First-principles data

IrNi2Te6 (C2/m); r²SCAN+rVV10; ħω_p 3.31 eV; rms electron group velocity at EF 5.55 ×10⁵ m/s; interconnect figure of merit ρλ 27.6 ×10⁻¹⁶ Ω m²; ωp,min 2.67 eV; ωp,max 3.60 eV; ρλ product along the best axis 23.6 ×10⁻¹⁶ Ω m²
Pb3NiEr5 (P63/mcm); r2SCAN; main component Vzz of the EFG tensor at Ni -2.28 ×10²¹ V/m²; EFG asymmetry (Ni) 0.00; absolute value of the nuclear quadrupole coupling constant of nickel 8.93 MHz; maximum nickel nuclear quadrupole resonance (NQR) frequency 4.46 MHz; main component Vzz of the EFG tensor at Pb 29.3 ×10²¹ V/m²; EFG asymmetry (Pb) 0.30